Relaxed structures from a DFT study of CH3 adsorbed on Al-terminated θ-CuAl2(001) precovered with 2.2 Me-amd per nm²

They can include metastable forms and reference structures, such as a clean host or a free molecule. Learned potentials proposed many of the starting structures, and made any amorphous part.

A slab (Al80C17Cu30H39N8), relaxed in rev-vdW-DF2 with the first 60 atoms held:
174
Lattice="13.5152 0 0 0 13.5152 0 0 0 25" pbc="T T F"
Al 2.275 0.068 6
Al 5.474 0.428 6
Al 13.447 2.275 6
Al 3.131 2.635 6
Al 7.681 2.771 6
Al 10.88 3.131 6
Al 5.338 4.978 6
Al 8.537 5.338 6
Al 13.087 5.474 6
Al 2.771 5.834 6
Al 10.744 7.681 6
Al 0.428 8.041 6
Al 4.978 8.177 6
Al 8.177 8.537 6
Al 2.635 10.384 6
Al 5.834 10.744 6
Al 10.384 10.88 6
Al 0.068 11.24 6
Al 8.041 13.087 6
Al 11.24 13.447 6
Cu 0 0 7.218
Cu 9.461 1.352 7.218
Cu 5.406 2.703 7.218
Cu 1.352 4.055 7.218
Cu 10.812 5.406 7.218
Cu 6.758 6.758 7.218
Cu 2.703 8.109 7.218
Cu 12.164 9.461 7.218
Cu 8.109 10.812 7.218
Cu 4.055 12.164 7.218
Al 3.987 0.924 8.435
Al 7.186 1.284 8.435
Al 11.736 1.419 8.435
Al 1.419 1.779 8.435
Al 9.393 3.627 8.435
Al 12.591 3.987 8.435
Al 3.627 4.122 8.435
Al 6.826 4.482 8.435
Al 1.284 6.33 8.435
Al 4.482 6.69 8.435
Al 9.033 6.826 8.435
Al 12.232 7.186 8.435
Al 6.69 9.033 8.435
Al 9.889 9.393 8.435
Al 0.924 9.529 8.435
Al 4.122 9.889 8.435
Al 12.096 11.736 8.435
Al 1.779 12.096 8.435
Al 6.33 12.232 8.435
Al 9.529 12.591 8.435
Cu 0 0 9.653
Cu 9.461 1.352 9.653
Cu 5.406 2.703 9.653
Cu 1.352 4.055 9.653
Cu 10.812 5.406 9.653
Cu 6.758 6.758 9.653
Cu 2.703 8.109 9.653
Cu 12.164 9.461 9.653
Cu 8.109 10.812 9.653
Cu 4.055 12.164 9.653
Al 2.257 0.061 10.82
Al 5.512 0.426 10.794
Al 13.381 2.28 10.766
Al 3.113 2.644 10.83
Al 7.676 2.804 10.783
Al 10.847 3.126 10.839
Al 8.532 5.337 10.822
Al 13.078 5.457 10.83
Al 2.792 5.803 10.829
Al 10.714 7.67 10.835
Al 0.428 7.987 10.763
Al 5.006 8.176 10.781
Al 2.622 10.386 10.833
Al 5.845 10.717 10.788
Al 10.406 10.922 10.802
Al 0.063 11.244 10.827
Al 5.355 4.968 10.862
Al 8.169 8.532 10.853
Al 8.079 13.08 10.884
Al 11.232 13.436 10.861
Cu 9.467 1.329 12.131
Cu 1.318 4.065 12.11
Cu 6.787 6.708 12.144
Cu 2.724 8.078 12.12
Cu 12.184 9.444 12.101
Cu 13.472 13.493 12.133
Cu 5.348 2.767 12.179
Cu 10.79 5.408 12.164
Cu 8.115 10.827 12.184
Cu 4.008 12.112 12.162
Al 3.869 0.932 12.965
Al 1.366 1.774 13.029
Al 9.124 3.668 13.007
Al 12.505 3.739 13.02
Al 4.46 6.567 12.99
Al 12.482 7.104 13.016
Al 9.903 9.309 12.977
Al 0.986 9.579 12.95
Al 4.455 9.756 12.995
Al 6.323 12.347 13.028
Al 7.164 1.34 13.097
Al 9.695 12.545 13.223
Al 9.01 6.753 13.286
Al 1.753 12.174 13.286
Al 11.63 1.208 13.371
Al 3.478 4.036 13.357
Al 1.508 6.216 13.369
Al 6.986 8.837 13.441
Al 12.376 11.621 13.365
Al 6.551 4.55 13.553
H 10.614 5.59 15.205
N 8.924 6.818 15.235
H 8.185 11.302 15.233
N 1.58 12.204 15.238
N 9.547 12.876 15.162
N 11.362 0.834 15.274
N 3.034 3.96 15.272
N 1.902 6.009 15.278
H 11.135 10.252 15.328
N 12.901 11.374 15.262
H 3.607 12.715 15.291
H 4.179 2.217 15.432
H 1.395 8.034 15.412
N 7.288 8.495 15.36
H 13.262 1.662 15.552
C 6.34 4.603 15.563
H 5.952 10.085 15.627
C 10.342 0.185 15.857
H 6.198 3.577 15.939
C 2.377 4.931 15.921
H 5.501 5.226 15.913
C 9.902 5.988 15.943
C 8.095 7.593 15.946
C 0.511 11.737 15.9
C 8.547 12.102 15.895
H 7.27 4.989 16.006
C 11.908 10.613 16.025
C 2.8 12.482 16
C 12.355 1.466 16.146
C 3.496 2.814 16.053
C 1.467 7.159 16.078
C 6.429 9.301 16.234
H 7.671 12.71 16.186
H 2.659 2.151 16.344
H 9.433 5.122 16.446
H 12.018 2.44 16.548
H 0.469 7.013 16.53
H 12.348 9.725 16.512
H 3.128 11.614 16.599
H 10.478 6.565 16.686
H 5.612 8.704 16.681
H 2.687 13.35 16.673
H 11.395 11.22 16.791
H 8.966 11.624 16.799
H 2.192 7.407 16.872
H 12.641 0.81 16.987
H 4.048 3.116 16.958
H 6.992 9.79 17.046
C 10.075 0.395 17.331
C 2.172 4.799 17.413
C 0.605 11.543 17.396
H 8.998 0.365 17.534
C 8.072 7.476 17.452
H 1.043 10.556 17.628
H 10.46 1.363 17.667
H 1.881 3.771 17.669
H 1.393 5.474 17.779
H 8.52 6.54 17.797
H 7.042 7.516 17.826
H 8.623 8.311 17.918
H 13.136 11.585 17.875
H 1.246 12.301 17.859
H 3.104 5.016 17.963
H 10.547 13.129 17.951

A slab (Al80C17Cu30H39N8), relaxed in rev-vdW-DF2 with the first 60 atoms held:
174
Lattice="13.5152 0 0 0 13.5152 0 0 0 25" pbc="T T F"
Al 2.275 0.068 6
Al 5.474 0.428 6
Al 13.447 2.275 6
Al 3.131 2.635 6
Al 7.681 2.771 6
Al 10.88 3.131 6
Al 5.338 4.978 6
Al 8.537 5.338 6
Al 13.087 5.474 6
Al 2.771 5.834 6
Al 10.744 7.681 6
Al 0.428 8.041 6
Al 4.978 8.177 6
Al 8.177 8.537 6
Al 2.635 10.384 6
Al 5.834 10.744 6
Al 10.384 10.88 6
Al 0.068 11.24 6
Al 8.041 13.087 6
Al 11.24 13.447 6
Cu 0 0 7.218
Cu 9.461 1.352 7.218
Cu 5.406 2.703 7.218
Cu 1.352 4.055 7.218
Cu 10.812 5.406 7.218
Cu 6.758 6.758 7.218
Cu 2.703 8.109 7.218
Cu 12.164 9.461 7.218
Cu 8.109 10.812 7.218
Cu 4.055 12.164 7.218
Al 3.987 0.924 8.435
Al 7.186 1.284 8.435
Al 11.736 1.419 8.435
Al 1.419 1.779 8.435
Al 9.393 3.627 8.435
Al 12.591 3.987 8.435
Al 3.627 4.122 8.435
Al 6.826 4.482 8.435
Al 1.284 6.33 8.435
Al 4.482 6.69 8.435
Al 9.033 6.826 8.435
Al 12.232 7.186 8.435
Al 6.69 9.033 8.435
Al 9.889 9.393 8.435
Al 0.924 9.529 8.435
Al 4.122 9.889 8.435
Al 12.096 11.736 8.435
Al 1.779 12.096 8.435
Al 6.33 12.232 8.435
Al 9.529 12.591 8.435
Cu 0 0 9.653
Cu 9.461 1.352 9.653
Cu 5.406 2.703 9.653
Cu 1.352 4.055 9.653
Cu 10.812 5.406 9.653
Cu 6.758 6.758 9.653
Cu 2.703 8.109 9.653
Cu 12.164 9.461 9.653
Cu 8.109 10.812 9.653
Cu 4.055 12.164 9.653
Al 2.262 0.048 10.825
Al 5.516 0.407 10.78
Al 13.392 2.286 10.776
Al 3.11 2.632 10.823
Al 7.678 2.804 10.775
Al 10.855 3.125 10.848
Al 5.306 4.979 10.826
Al 8.534 5.342 10.806
Al 13.085 5.449 10.848
Al 10.71 7.673 10.824
Al 0.43 7.982 10.766
Al 5.007 8.163 10.787
Al 2.616 10.381 10.835
Al 5.845 10.704 10.777
Al 10.406 10.935 10.792
Al 0.065 11.246 10.831
Al 2.744 5.825 10.881
Al 8.165 8.53 10.857
Al 8.087 13.074 10.887
Al 11.234 13.445 10.869
Cu 9.459 1.34 12.137
Cu 5.362 2.712 12.091
Cu 2.736 8.092 12.117
Cu 12.18 9.463 12.088
Cu 13.478 13.5 12.137
Cu 1.351 4.097 12.187
Cu 10.778 5.402 12.167
Cu 6.791 6.682 12.166
Cu 8.111 10.823 12.183
Cu 4.002 12.1 12.156
Al 3.928 0.909 12.998
Al 1.43 1.753 12.993
Al 9.078 3.696 13.005
Al 12.508 3.736 13.027
Al 4.465 6.577 13.009
Al 12.453 7.121 12.987
Al 9.908 9.325 12.965
Al 0.975 9.555 12.973
Al 4.463 9.756 12.99
Al 6.308 12.314 13.03
Al 7.149 1.302 13.076
Al 9.694 12.545 13.226
Al 3.584 4.01 13.315
Al 9.02 6.765 13.291
Al 1.748 12.156 13.286
Al 11.624 1.211 13.371
Al 6.983 8.828 13.445
Al 12.369 11.629 13.364
Al 6.458 4.451 13.46
Al 1.512 6.329 13.514
N 3.732 3.646 15.228
H 10.766 5.771 15.178
N 9.011 6.907 15.25
H 8.163 11.317 15.237
N 1.569 12.219 15.238
N 9.535 12.881 15.165
N 11.358 0.83 15.272
H 1.647 3.547 15.304
H 11.143 10.233 15.322
N 12.895 11.378 15.259
H 3.593 12.74 15.299
N 6.019 4.144 15.366
N 7.306 8.514 15.373
H 13.273 1.619 15.543
C 1.718 6.49 15.519
H 5.86 10.006 15.624
H 7.986 4.744 15.678
H 1.583 7.562 15.752
C 10.336 0.186 15.858
C 2.504 3.294 15.945
C 4.876 3.706 15.919
H 2.7 6.177 15.909
C 10.127 6.247 15.937
C 0.498 11.754 15.901
C 8.532 12.113 15.899
H 0.927 5.931 16.047
C 8.193 7.696 15.962
C 11.907 10.609 16.022
C 2.776 12.531 16.005
C 12.363 1.449 16.139
H 2.446 2.212 16.163
C 7.188 4.248 16.241
C 6.422 9.294 16.246
H 7.66 12.727 16.192
H 12.047 2.434 16.531
H 10.752 6.963 16.497
H 12.357 9.731 16.518
H 7.577 3.259 16.551
H 9.796 5.452 16.63
H 3.099 11.69 16.644
H 2.65 13.427 16.641
H 5.676 8.657 16.755
H 11.381 11.216 16.78
H 8.95 11.633 16.802
H 2.391 3.862 16.882
H 12.636 0.797 16.986
H 6.975 9.868 17.008
H 6.98 4.847 17.146
C 10.075 0.398 17.333
C 4.883 3.267 17.366
C 0.582 11.583 17.4
H 8.998 0.373 17.539
C 8.287 7.7 17.471
H 4.09 2.539 17.566
H 5.842 2.809 17.635
H 1.032 10.606 17.649
H 10.467 1.365 17.667
H 8.791 8.617 17.823
H 8.847 6.842 17.852
H 7.287 7.688 17.923
H 13.109 11.62 17.869
H 1.209 12.358 17.856
H 4.726 4.127 18.04
H 10.544 13.131 17.953

A slab (Al80C16Cu30H36N8), relaxed in rev-vdW-DF2 with the first 60 atoms held:
170
Lattice="13.5152 0 0 0 13.5152 0 0 0 25" pbc="T T F"
Al 2.275 0.068 6
Al 5.474 0.428 6
Al 13.447 2.275 6
Al 3.131 2.635 6
Al 7.681 2.771 6
Al 10.88 3.131 6
Al 5.338 4.978 6
Al 8.537 5.338 6
Al 13.087 5.474 6
Al 2.771 5.834 6
Al 10.744 7.681 6
Al 0.428 8.041 6
Al 4.978 8.177 6
Al 8.177 8.537 6
Al 2.635 10.384 6
Al 5.834 10.744 6
Al 10.384 10.88 6
Al 0.068 11.24 6
Al 8.041 13.087 6
Al 11.24 13.447 6
Cu 0 0 7.218
Cu 9.461 1.352 7.218
Cu 5.406 2.703 7.218
Cu 1.352 4.055 7.218
Cu 10.812 5.406 7.218
Cu 6.758 6.758 7.218
Cu 2.703 8.109 7.218
Cu 12.164 9.461 7.218
Cu 8.109 10.812 7.218
Cu 4.055 12.164 7.218
Al 3.987 0.924 8.435
Al 7.186 1.284 8.435
Al 11.736 1.419 8.435
Al 1.419 1.779 8.435
Al 9.393 3.627 8.435
Al 12.591 3.987 8.435
Al 3.627 4.122 8.435
Al 6.826 4.482 8.435
Al 1.284 6.33 8.435
Al 4.482 6.69 8.435
Al 9.033 6.826 8.435
Al 12.232 7.186 8.435
Al 6.69 9.033 8.435
Al 9.889 9.393 8.435
Al 0.924 9.529 8.435
Al 4.122 9.889 8.435
Al 12.096 11.736 8.435
Al 1.779 12.096 8.435
Al 6.33 12.232 8.435
Al 9.529 12.591 8.435
Cu 0 0 9.653
Cu 9.461 1.352 9.653
Cu 5.406 2.703 9.653
Cu 1.352 4.055 9.653
Cu 10.812 5.406 9.653
Cu 6.758 6.758 9.653
Cu 2.703 8.109 9.653
Cu 12.164 9.461 9.653
Cu 8.109 10.812 9.653
Cu 4.055 12.164 9.653
Al 2.254 0.053 10.831
Al 5.509 0.413 10.79
Al 13.405 2.273 10.782
Al 3.103 2.63 10.828
Al 7.685 2.798 10.803
Al 10.887 3.114 10.8
Al 5.29 4.994 10.781
Al 13.083 5.456 10.835
Al 10.73 7.671 10.84
Al 0.43 7.989 10.768
Al 5.002 8.178 10.789
Al 8.189 8.541 10.84
Al 2.619 10.382 10.825
Al 5.841 10.708 10.785
Al 10.407 10.91 10.807
Al 0.065 11.241 10.826
Al 8.55 5.349 10.853
Al 2.754 5.819 10.863
Al 8.078 13.067 10.885
Al 11.236 13.425 10.863
Cu 9.47 1.305 12.127
Cu 5.339 2.731 12.137
Cu 1.329 4.06 12.125
Cu 6.803 6.76 12.102
Cu 2.729 8.069 12.131
Cu 12.193 9.438 12.104
Cu 13.476 13.494 12.138
Cu 10.801 5.418 12.172
Cu 8.121 10.819 12.182
Cu 3.997 12.113 12.159
Al 3.867 0.931 12.976
Al 9.313 3.593 13.047
Al 12.509 3.741 13.022
Al 4.522 6.58 13.015
Al 12.5 7.099 13.031
Al 9.912 9.306 13
Al 0.998 9.58 12.957
Al 4.421 9.768 12.999
Al 6.307 12.298 13.035
Al 7.149 1.28 13.077
Al 1.371 1.778 13.064
Al 6.808 4.469 13.084
Al 9.709 12.524 13.216
Al 3.545 4.066 13.309
Al 9.013 6.784 13.298
Al 1.751 12.17 13.296
Al 11.631 1.208 13.372
Al 1.519 6.2 13.397
Al 6.96 8.861 13.42
Al 12.386 11.609 13.366
N 3.273 4.04 15.249
N 8.75 6.712 15.234
H 8.21 11.273 15.223
N 1.566 12.24 15.246
N 9.557 12.857 15.156
N 11.364 0.827 15.273
H 4.685 2.499 15.32
H 10.4 5.431 15.288
N 1.951 5.975 15.299
N 7.211 8.481 15.342
H 11.169 10.2 15.328
N 12.903 11.372 15.265
H 3.579 12.799 15.315
H 1.183 7.915 15.452
H 13.261 1.66 15.561
H 6.027 10.185 15.62
C 10.347 0.17 15.853
C 2.582 4.967 15.924
C 7.907 7.489 15.925
C 0.498 11.768 15.908
C 8.56 12.077 15.885
C 4.022 3.04 16.011
C 9.611 5.781 15.97
C 11.923 10.595 16.028
C 2.759 12.593 16.017
C 12.351 1.463 16.149
C 1.432 7.075 16.119
C 6.387 9.329 16.209
H 7.677 12.68 16.168
H 9.061 4.888 16.32
H 3.36 2.292 16.485
H 12.01 2.438 16.546
H 12.382 9.728 16.535
H 5.485 8.805 16.579
H 2.608 13.502 16.627
H 0.505 6.805 16.658
H 3.091 11.774 16.68
H 4.658 3.495 16.79
H 10.104 6.261 16.831
H 2.179 7.438 16.846
H 11.383 11.199 16.779
H 8.977 11.605 16.793
H 12.633 0.811 16.994
H 6.951 9.719 17.073
C 10.078 0.375 17.328
C 2.542 4.896 17.434
C 7.742 7.254 17.41
C 0.579 11.616 17.41
H 9.001 0.332 17.531
H 10.452 1.348 17.664
H 7.981 6.221 17.679
H 6.715 7.463 17.728
H 1.064 10.659 17.674
H 2.55 3.855 17.779
H 1.649 5.384 17.835
H 3.424 5.394 17.874
H 13.102 11.621 17.873
H 1.175 12.418 17.86
H 10.559 13.114 17.947
H 8.408 7.916 17.992
